Within r2SCAN+rVV10, Ta2NiTe3 (P21/m) is found to have a net moment of 0.00 μB/atom.
Within r2SCAN+rVV10, Cs2Rb3Li2F7 (I4/mmm) is found to have a net moment of 0.00 μB/atom.
Within DFT-HSE06, CrO (chromous oxide) (P4_2/mmc) is found to have a net moment of 0.00 μB/atom.
Mg2TiC2 (P-3m1) was studied in r2SCANh, where its net moment equals 0.00 μB/atom.
Ni8Rh3Pd2H5 (C2/m) was studied in DFT-r2SCAN, where its net moment equals 0.43 μB/atom.
Sc2Pt2In (P4/mbm) was studied in DFT-PBE, where its net moment equals 0.00 μB/atom.
Within r2SCAN+rVV10, PbHgO (P4/nmm) is found to have a net moment of 0.00 μB/atom.
Within r2SCAN+U+rVV10, NbVF6 (R-3) is found to have a net moment of 0.50 μB/atom.
Within r2SCAN+rVV10, Li5CuAs2 (Pmma) is found to have a net moment of 0.00 μB/atom.
ZrBr (zirconium(I) bromide) (P2_1/m) was studied in DFT-PBE, where its net moment equals 0.00 μB/atom.
Within r2SCAN+rVV10, Cs2CaMgF6 (Fm-3m) is found to have a net moment of 0.00 μB/atom.
Within DFT-PBE, Ba3Rh4Sn4 (I-43m) is found to have a net moment of 0.00 μB/atom.